HSE06 run on B11 TiAu finished: density of states within about 0.2 eV of the Fermi level = 0.414 states/eV per atom, mean Fermi velocity = 5.425 10⁵ m/s
HSE06 run on ScHf₂N₃ [P3̄m1] finished: density of states within about 0.2 eV of the Fermi level = 0.205 states/eV per atom, shear modulus (Hill average) = 183.5 GPa, Young's modulus (Hill average) = 445.6 GPa, elastic constant C11 = 500.6 GPa, elastic constant C12 = 136.8 GPa, elastic constant C13 = 144.4 GPa
r2SCAN+SOC run on MoCo₃ [Pm3̄m] finished: density of states within about 0.2 eV of the Fermi level = 0.574 states/eV per atom, largest spin moment on one atom = 0.525 μB, largest orbital moment on one atom, in size = 0.016 μB
PBEsol+SOC run on YHfAu₂Ge₂ [P3̄m1] finished: density of states within about 0.2 eV of the Fermi level = 0.562 states/eV per atom